Calculated properties

[DFT (r2SCAN)] F1 N1 Th1 (space group R-3m, rhombohedral): elastic stiffness coefficient c13 = 95.37 GPa, elastic stiffness coefficient c33 = 221.6 GPa, elastic stiffness coefficient c44 = 67.81 GPa, polycrystalline Poisson's ratio ν (Hill average) = 0.302, polycrystalline longitudinal elastic wave velocity vl = 5.030 km/s, transverse elastic wave velocity in the polycrystal = 2.677 km/s